Computed values

Within r2SCAN, N(Si) in beta-silicon nitride (defect charge of +1) is found to have a Q_N (Bader, single atom at r = 0.0 Å from the defect centre) of 0.21 e, an average Bader charge of 4 N atoms 1.5 Å from the defect center of -1.43 e, an average Bader charge of 4 Si atoms 2.9 Å from the defect center of 3.08 e, an average Bader charge of 4 Si atoms 3.0 Å from the defect center of 3.07 e, a Q_N (Bader, single atom at r = 3.1 Å from the defect centre) of -2.31 e and a Q_N (Bader, single atom at r = 3.3 Å from the defect centre) of -2.31 e.